| formula | symmetry | system | method | result |
|---|---|---|---|---|
| Cd2ZnCl6 | C2/m | +0.8% (010) biaxial strain | PET-MAD-S 1.6+D3(BJ) (machine-learned potential) | strain-induced change in total energy 0.437 meV per atom; half-trace of the in-plane stress tensor (compression negative) 0.368 GPa |
| MgZn2O3 | Cmc21 | uniaxial strain ε = +1.6% along [010] | rigid-ion Morse (force field) | strain-induced change in total energy 0.890 meV per atom; uniaxial stress (tension positive) 1.546 GPa |
| zinc blende BP | - | uniaxial strain ∥ [110]: -3%, transverse dimensions constant | GFN1-xTB (tight binding) | strain-induced change in total energy 12.72 meV per atom; uniaxial stress (tension positive) -11.72 GPa |
| 1T-SnSe2 | - | [1-100]–[11-20] shear strain: +1.5% | MACE-MPA-0+D3(BJ) (machine-learned potential) | strain-induced change in total energy 0.543 meV per atom; shearing stress 0.452 GPa |
| GeSi2N4 | Pm | -1% (100) biaxial strain | PET-OMat-S (machine-learned potential) | strain-induced change in total energy 2.940 meV per atom; half-trace of the in-plane stress tensor (compression negative) -4.208 GPa |
| ordered Hf0.25Zr0.75O2 | I-42m | uniaxial strain ε = +1.5% along [001] | DFT-PBE | strain-induced change in total energy 1.666 meV per atom; uniaxial stress (tension positive) 3.412 GPa |
| In2BAlN4 | I-4 | +2% biaxial strain in the (001) plane, other dimensions held | PBE+D4 | strain-induced change in total energy 11.79 meV per atom; half-trace of the in-plane stress tensor (compression negative) 8.162 GPa |
| YScIn2N4 | R-3m | -1.5% uniaxial strain along [11-20] | DFT-PBEsol | strain-induced change in total energy 2.606 meV per atom; uniaxial stress (tension positive) -4.478 GPa |
| Ga3AlPSb3 | Cm | [100]–[010] shear strain: +2.4% | PET-OMat-S (machine-learned potential) | strain-induced change in total energy 1.182 meV per atom; shearing stress 0.579 GPa |
| ordered Sn0.25Si0.625Ge0.125 | P3m1 | uniaxial strain ε = -0.5% along [11-20] | GFN1-xTB (tight binding) | strain-induced change in total energy 0.136 meV per atom; uniaxial stress (tension positive) -0.342 GPa |
| Ba2ZrSnO6 | Fm-3m | [001]–[110] shear strain: +1.2% | rigid-ion Morse (force field) | strain-induced change in total energy 0.583 meV per atom; shearing stress 1.080 GPa |
| FeNi3B3 | Cc | +1.6% (001) biaxial strain | SevenNet-l3i5 (machine-learned potential) | strain-induced change in total energy 5.209 meV per atom; half-trace of the in-plane stress tensor (compression negative) 5.833 GPa |